DFT results

1. cubic strontium magnesium molybdate: DFT (PBEsol) highest zone-centre vibration of the computed cell 833.9 cm⁻¹
2. Y3Al4Ge2 [P-62m]: LAK density of states within about 0.2 eV of the Fermi level 0.401 states/eV per atom
3. K2CuIrH6 [P-3m1], +0.5% equibiaxial strain in (0001): vdW-DF-cx volume 13.9 Å³/atom
4. TaV [Pm-3m], 1/1 SL: GW (G0W0 from PBEsol) density of states within about 0.4 eV of the Fermi level 1.584 states/eV per atom
5. MnRuNiAl [F-43m], +2.25% uniaxial deformation along [001], cell otherwise fixed: DFT (PBEsol) density of states within about 0.2 eV of the Fermi level 0.669 states/eV per atom, mean Fermi velocity 1.552 10⁵ m/s, spin polarisation near the Fermi level 73.42 %, largest spin moment on one atom 3.147 μB, energy relative to the unstrained cell 5.358 meV/atom, uniaxial stress, positive in tension 5.976 GPa
6. BaCaCuIn [R3m]: PET-OMat-S (machine-learned potential) lowest optical phonon at the zone centre (negative if imaginary) 61.47 cm⁻¹
7. Li2PbGeTe4 [I-42m]: vdW-DF3-opt2 energy of formation -0.48 eV/atom
8. TaCr2N [Cmmm]: r2SCAN meta-GGA density of states within about 0.2 eV of the Fermi level 0.672 states/eV per atom, mean Fermi velocity 3.306 10⁵ m/s
9. K2Ag2Cd2SeS3 [P1]: DFT (PBEsol) energy of formation -0.65 eV/atom
10. wurtzite beryllium telluride, at a pressure of 2 GPa: HSE06 hybrid DFT calculated band gap 2.83 eV; vs measured: BeTe (zinc blende, F-43m) at ambient pressure: band gap = 2.8 eV (300 K, indirect, optical reflection)
11. KAuC2 [P4/mmm]: AFQMC cohesive energy 4.723 eV/atom
12. Mg6AlIn [P4/mmm]: LAK volume 21.5 Å³/atom
13. Cs2AlBr5 [P4/mmm]: HSE06 hybrid DFT (remark: without LO-TO splitting) top optical phonon 314 cm-1
14. ScSi2TaO8 [I-4]: DFT (PBEsol) lowest optical phonon at the zone centre (negative if imaginary) 194.9 cm⁻¹, mean electronic relative permittivity 4.777, mean lattice thermal conductivity at 300 K 10.96 W/(m K), lattice thermal conductivity across the c axis at 300 K 12.60 W/(m K), lattice thermal conductivity along the c axis at 300 K 7.688 W/(m K), mean lattice thermal conductivity at 300 K with a single isotope of each element 10.98 W/(m K)
15. CsK2AsO4 [I-42m]: MACE-MPA-0 (machine-learned potential) (remark: without LO-TO splitting) top optical phonon 742 cm-1
16. Cr6N [P-31m], on the lattice of Cr6O: DFT (PBEsol) lowest optical phonon at the zone centre (negative if imaginary) 109.3 cm⁻¹
17. Hg4Se3Te [R3m], +2.4% equibiaxial strain in (11-20): DFT (PBEsol) volume 30.9 Å³/atom
18. Fr2MnI2Cl4 [I4/mmm]: LAK largest spin moment on one atom 3.407 μB
19. In2GaAlSb3P [Cm]: DFT (PBEsol) transverse speed of sound in a polycrystal 2.288 km/s, elastic Debye temperature 246.3 K
20. Ca3LaY3O9 [R3]: DFT (PBEsol) elastic constant C33 205.1 GPa, elastic constant C44 19.00 GPa, Poisson's ratio (Hill average) 0.348, longitudinal speed of sound in a polycrystal 5.976 km/s, transverse speed of sound in a polycrystal 2.882 km/s, elastic Debye temperature 388.4 K
21. BeCu4S4Te [R3m]: r2SCAN+D4 density of states within about 0.2 eV of the Fermi level 0.548 states/eV per atom
22. Rb2PoCl6 [Fm-3m]: PBEsol+SOC bulk modulus 12 GPa
23. BeGaAlSe4 [I-4], -0.8% equibiaxial strain in (001): B3LYP+SOC lowest optical phonon at the zone centre (negative if imaginary) 98.53 cm⁻¹
24. Ta8Al [I4/mmm], +0.5% biaxial strain in the (001) plane: HSE06 hybrid DFT volume 18.0 Å³/atom